compound, system, method, remark, result
amorphous SiO2 with 4.1 OH per 100 Å² of surface, "reaction O-[C6H15Si]* + MoO2Cl2 → O-MoOCl2(O[C6H15Si])* at a full inhibitor layer of butyl(dimethylamino)dimethylsilane (bound by SiMe2(nBu)(NMe2) + H* → SiC6H15* + C2H7N; 2.1 per nm²), 1.45 nm² cell, gas at 10 Pa", transition-state theory on r²SCAN+rVV10, "not checked against measurements; one patch of a glass that a learned potential made; the product can fall back, so it assumes a further step that takes 1 s; the slab has a lower form; with estimated vibrations", "log10 of the net rate per site in s⁻¹, ignoring competing reactions (250 °C) -13.5; log10 of the net rate per site in s⁻¹, ignoring competing reactions (400 °C) -10.6; log10 of the net rate per site in s⁻¹, ignoring competing reactions (550 °C) -10.4"
amorphous Al2O3 with 7.2 OH per 100 Å² of surface, "reaction [C2H3O2]* + WCl5 → Cl* + [C2H3O2]WCl4* at a full inhibitor layer of acetic acid (bound by AcOH + OH* → C2H3O2* + H2O; 5.4 per nm²), 1.11 nm² cell, gas at 10 Pa", transition-state theory on r²SCAN+rVV10, "not checked against measurements; from a constrained structure, not a true saddle; one patch of a glass that a learned potential made; other bonds change too; the product can fall back, so it assumes a further step that takes 1 s; the reference layer relaxed to a lower form; the slab has a lower form; with estimated vibrations", "log10 of the net rate per site in s⁻¹, ignoring competing reactions (250 °C) -12.0; log10 of the net rate per site in s⁻¹, ignoring competing reactions (400 °C) -12.2; log10 of the net rate per site in s⁻¹, ignoring competing reactions (550 °C) -12.6"
Ru(0001) (clean surface), "reaction Ru(EtCp)2 → C14H17Ru* + H* (by C-H scission; Ru(EtCp)2 = bis(ethylcyclopentadienyl)ruthenium) at a full inhibitor layer of 1,2,4-triazole (bound by triazole → C2H3N3*; 3.8 per nm²), 1.57 nm² cell, gas at 10 Pa", transition-state theory on optB88-vdW//r²SCAN+rVV10, "not checked against measurements; an unconfirmed saddle; assumes that the H is carried off; the inhibitors move aside, over an unknown barrier; with estimated vibrations", "log10 of the net rate per site in s⁻¹, ignoring competing reactions (150 °C) -1.1; log10 of the net rate per site in s⁻¹, ignoring competing reactions (250 °C) -1.2; log10 of the net rate per site in s⁻¹, ignoring competing reactions (350 °C) -1.2"
amorphous Si3N4 with 4.3 NH2 and 4.3 NH per nm², "reaction N-H* + HfCp(NMe2)3 → N-Hf(C5H5)(NMe2)2* + HNMe2 (HfCp(NMe2)3 = (cyclopentadienyl)tris(dimethylamido)hafnium) at a full inhibitor layer of acetic acid (bound by AcOH + NH2* → C2H3O2* + NH3; 4.3 per nm²), less one molecule per cell,, 1.16 nm² cell, gas at 10 Pa", transition-state theory on ωB97M-V//r²SCAN+rVV10, not checked against measurements; its edge-sharing tetrahedra may be unusually reactive; one patch of a glass that a learned potential made; the slab has a lower form; with estimated vibrations, "log10 of the net rate per site in s⁻¹, ignoring competing reactions (150 °C) -9.4; log10 of the net rate per site in s⁻¹, ignoring competing reactions (250 °C) -8.6; log10 of the net rate per site in s⁻¹, ignoring competing reactions (350 °C) -8.0"